Q: What does r2SCAN give for a self-supporting film (orientation (101), thickness 0.44 nm) of Al3Ti (titanium trialuminide) (No. 139) (D022 structure, 5 atomic layers, both faces Al-terminated and cut 0.87 Å above the next Al layer, 300 K, current along [010], by projection on atomic spheres) (remark: magnetic here, unlike the bulk, perhaps spuriously; functionals differ widely on its moments)?
A: The share of the ballistic conductance (layer 1 from the top, Al) is 10.2 %, the share of the ballistic conductance (layer 2 from the top, Al) is 5.7 % and the share of the ballistic conductance (layer 3 from the top, Ti) is 68.3 %.

Task: estimate the r2SCAN result for a self-supporting film (orientation (111), thickness 0.77 nm) of RhAl (rhodium aluminide) (No. 221) (9 atomic layers, Al-terminated on both sides, T = 300 K, transport along [10-1], projected onto atomic spheres).
Answer: share of the ballistic conductance (layer 1 from the top, Al) 5.0 %, share of the ballistic conductance (layer 2 from the top, Rh) 22.5 %, share of the ballistic conductance (layer 3 from the top, Al) 2.8 %, share of the ballistic conductance (layer 4 from the top, Rh) 18.8 % and share of the ballistic conductance (layer 5 from the top, Al) 1.9 %

Task: estimate the r2SCAN result for a self-supporting film (orientation (0001), thickness 1.07 nm) of Ru (ruthenium metal) (No. 194) (5 atomic planes, ordered array of 7.9 F adatoms per nm² on the upper surface, at 300 K, current flow in the [11-20] direction, resolved by projecting onto atom-centered spheres).
Answer: share of the ballistic conductance (on the adsorbed F) 1.1 %, share of the ballistic conductance (layer 1 from the top) 24.6 %, share of the ballistic conductance (layer 2 from the top) 14.0 %, share of the ballistic conductance (layer 3 from the top) 16.9 %, share of the ballistic conductance (layer 4 from the top) 18.5 % and share of the ballistic conductance (layer 5 from the top) 24.9 %

Task: estimate the r2SCAN result for a free-standing 0.95 nm thick (111) film of Ag (Fm-3m) (4 atomic layers, 300 K, current along [10-1], by projection on atomic spheres).
Answer: share of the ballistic conductance (layer 1 from the top) 25.2 % and share of the ballistic conductance (layer 2 from the top) 24.8 %

Q: What does r2SCAN give for a self-supporting film (orientation (001), thickness 1.76 nm) of TaAs (tantalum arsenide) (No. 109) (asymmetrically terminated, 12 atomic layers with Ta topmost, temperature 300 K, transport axis: in-plane <100> with the smaller conductance, atomic-sphere-projected) (remark: magnetic here, unlike the bulk, perhaps spuriously)?
A: The share of the ballistic conductance (layer 7 from the top, Ta) is 10.0 %, the share of the ballistic conductance (layer 8 from the top, As) is 1.6 %, the share of the ballistic conductance (layer 9 from the top, Ta) is 8.3 %, the share of the ballistic conductance (layer 10 from the top, As) is 2.3 %, the share of the ballistic conductance (layer 11 from the top, Ta) is 9.6 % and the share of the ballistic conductance (layer 12 from the top, As) is 11.8 %.

Task: estimate the r2SCAN result for a freestanding nanowire (growth direction [111], diameter 1.19 nm) of W (tungsten) (No. 229) (longitudinal transport at 300 K, 19 atoms per period, from projections onto atom-centered spheres).
Answer: share of the ballistic conductance (on the undercoordinated atoms) 80.0 %

Task: estimate the r2SCAN result for a free-standing 1.17 nm thick (11-20) film of WC (P-6m2) (8 atomic layers, 300 K, current along [0001], by projection on atomic spheres) (remark: magnetic here, unlike the bulk, perhaps spuriously; functionals differ widely on its moments).
Answer: share of the ballistic conductance (layer 1 from the top, W/C) 23.2 %, share of the ballistic conductance (layer 2 from the top, W/C) 13.0 %, share of the ballistic conductance (layer 3 from the top, W/C) 9.1 % and share of the ballistic conductance (layer 4 from the top, W/C) 4.7 %

Q: What does r2SCAN give for a freestanding nanowire (growth direction [111], diameter 1.47 nm) of Au (gold) (No. 225) (longitudinal transport at 300 K, 69 atoms per period, from projections onto atom-centered spheres) (remark: the k-mesh may miscount a channel)?
A: The share of the ballistic conductance (on the undercoordinated atoms) is 59.0 %.

Task: estimate the r2SCAN result for a self-supporting film (orientation (010), thickness 1.84 nm) of NiSi (nickel monosilicide) (No. 62) (11 atomic planes, ordered array of 3.5 F adatoms per nm² on the upper surface, at 300 K, current flow in the [100] direction, resolved by projecting onto atom-centered spheres).
Answer: share of the ballistic conductance (layer 6 from the top, Ni/Si) 8.8 %, share of the ballistic conductance (layer 7 from the top, Ni/Si) 8.8 %, share of the ballistic conductance (layer 8 from the top, Ni/Si) 8.6 %, share of the ballistic conductance (layer 9 from the top, Ni/Si) 8.5 %, share of the ballistic conductance (layer 10 from the top, Ni/Si) 9.2 % and share of the ballistic conductance (layer 11 from the top, Ni/Si) 12.2 %

Q: What does r2SCAN give for a self-supporting film (orientation (110), thickness 1.05 nm) of RuAl (ruthenium aluminide) (No. 221) (5 atomic planes, ordered array of 7.9 N adatoms per nm² on the upper surface, at 300 K, current flow in the [001] direction, resolved by projecting onto atom-centered spheres) (remark: magnetic here, unlike the bulk, perhaps spuriously; functionals differ widely on its moments)?
A: The share of the ballistic conductance (on the adsorbed N) is 6.8 %, the share of the ballistic conductance (layer 1 from the top, Al/Ru) is 17.7 %, the share of the ballistic conductance (layer 2 from the top, Al/Ru) is 12.9 %, the share of the ballistic conductance (layer 3 from the top, Al/Ru) is 16.2 %, the share of the ballistic conductance (layer 4 from the top, Al/Ru) is 22.6 % and the share of the ballistic conductance (layer 5 from the top, Al/Ru) is 23.8 %.

Task: estimate the r2SCAN result for a free-standing 0.72 nm thick (100) film of NiAl (Pm-3m) (5 atomic layers, both faces Al-terminated, with 6.1 F atoms/nm² adsorbed in an ordered layer on the top face, 300 K, current along [010], by projection on atomic spheres).
Answer: share of the ballistic conductance (on the adsorbed F) 1.0 %, share of the ballistic conductance (layer 1 from the top, Al) 4.4 %, share of the ballistic conductance (layer 2 from the top, Ni) 41.5 %, share of the ballistic conductance (layer 3 from the top, Al) 3.9 %, share of the ballistic conductance (layer 4 from the top, Ni) 42.6 % and share of the ballistic conductance (layer 5 from the top, Al) 6.5 %

Q: What does r2SCAN give for a self-supporting film (orientation (110), thickness 1.8 nm) of TiN (titanium mononitride) (No. 225) (thickness 12 ML, temperature 300 K, current direction [1-10], resolved by atomic-sphere weights) (remark: magnetic here, unlike the bulk, perhaps spuriously; functionals differ widely on its moments)?
A: The share of the ballistic conductance (layer 1 from the top, Ti/N) is 12.2 %, the share of the ballistic conductance (layer 2 from the top, Ti/N) is 6.9 %, the share of the ballistic conductance (layer 3 from the top, Ti/N) is 6.3 %, the share of the ballistic conductance (layer 4 from the top, Ti/N) is 8.4 %, the share of the ballistic conductance (layer 5 from the top, Ti/N) is 8.4 % and the share of the ballistic conductance (layer 6 from the top, Ti/N) is 7.9 %.

Task: estimate the r2SCAN result for a self-supporting film (orientation (101), thickness 1.78 nm) of MoSi2 (molybdenum disilicide) (No. 139) (18 atomic planes, both surfaces ending in Si 0.99 Å above the adjacent Mo plane as cut, current in the [010] direction at 300 K, from atomic-sphere projections).
Answer: share of the ballistic conductance (layer 1 from the top, Si) 4.5 %, share of the ballistic conductance (layer 2 from the top, Mo) 25.7 %, share of the ballistic conductance (layer 3 from the top, Si) 1.1 %, share of the ballistic conductance (layer 4 from the top, Si) 1.1 %, share of the ballistic conductance (layer 5 from the top, Mo) 11.2 % and share of the ballistic conductance (layer 6 from the top, Si) 0.6 %

Q: What does r2SCAN give for a self-supporting film (orientation (100), thickness 1.75 nm) of CoSi (cobalt monosilicide) (No. 198) (film of 32 atomic layers, two mixed Co/Si surfaces cut 1.32 Å above the underlying Co/Si layer, current along the more poorly conducting in-plane <100> direction at 300 K, site-projected using atomic spheres) (remark: magnetic here, unlike the bulk, perhaps spuriously; functionals differ widely on its moments)?
A: The share of the ballistic conductance (layer 31 from the top, Co) is 12.1 % and the share of the ballistic conductance (layer 32 from the top, Si) is 1.9 %.

Task: estimate the r2SCAN result for a free-standing 0.96 nm diameter [110] nanowire of Rh (Fm-3m) (14 atoms per repeat, 300 K, current along the wire, by projection on atomic spheres) (remark: magnetic here, unlike the bulk, perhaps spuriously; functionals differ widely on its moments).
Answer: share of the ballistic conductance (on the undercoordinated atoms) 69.0 %

Q: What does r2SCAN give for a free-standing 0.51 nm thick (110) film of Cu (Fm-3m) (4 atomic layers, 300 K, current along [1-10], by projection on atomic spheres)?
A: The share of the ballistic conductance (layer 1 from the top) is 24.9 % and the share of the ballistic conductance (layer 2 from the top) is 25.1 %.